Calculated properties

cleavage of the IrCl3–Br bond in gas-phase IrCl3Br
functional: ωB97M-V//ωB97X-D3(BJ)
remark: not checked against measurements; a ground state's spin is unsure
bond dissociation energy at 0 K: 1.52 eV

the gas-phase dissociation TaO2H → Ta(O)H + O
functional: CCSD(T)//ωB97X-D3(BJ)
remark: not checked against measurements; a ground state's spin is unsure
bond dissociation energy at 0 K: 7.31 eV

the gas-phase dissociation SiF3(SH) → SiF2(SH) + F
functional: CCSD(T)//ωB97X-D3(BJ)
remark: not checked against measurements
bond dissociation energy at 0 K: 6.93 eV

cleavage of the GaH2–H bond in gas-phase GaH3
functional: CCSD(T)//ωB97X-D3(BJ)
remark: not checked against measurements
bond dissociation energy at 0 K: 3.44 eV

splitting of IO(g) into atomic oxygen and atomic iodine
functional: r2SCAN-D4//ωB97X-D3(BJ)
remark: not checked against measurements
bond dissociation energy at 0 K: 2.49 eV

cleavage of the SiFI–Cl bond in gas-phase SiFClI
functional: r2SCAN-D4//ωB97X-D3(BJ)
remark: not checked against measurements
bond dissociation energy at 0 K: 3.14 eV

the gas-phase dissociation Se(OH)(OiPr) → Se(OiPr) + OH
functional: r2SCAN-D4//ωB97X-D3(BJ)
remark: not checked against measurements
bond dissociation energy at 0 K: 2.76 eV

cleavage of the VOBr2–Br bond in gas-phase VOBr3
functional: ωB97M-V//ωB97X-D3(BJ)
remark: not checked against measurements; unsure, as CCSD(T) disagrees
bond dissociation energy at 0 K: 2.29 eV

gas-phase dissociation Zn(tBu) → Zn + tBu
functional: B2GP-PLYP-D3(BJ)//ωB97X-D3(BJ)
remark: not checked against measurements
bond dissociation energy at 0 K: 0.27 eV

the gas-phase dissociation CoCp2 → CoCp + Cp
functional: ωB97M-V//ωB97X-D3(BJ)
remark: not checked against measurements; a ground state's spin is unsure
bond dissociation energy at 0 K: 3.51 eV

splitting of FeF(g) into atomic iron and atomic fluorine
functional: PBE0-D3(BJ)//ωB97X-D3(BJ)
remark: not checked against measurements; a ground state's spin is unsure
bond dissociation energy at 0 K: 4.76 eV

cleavage of the SbS–S bond in gas-phase SbS2
functional: r2SCAN-D4//ωB97X-D3(BJ)
remark: not checked against measurements
bond dissociation energy at 0 K: 2.71 eV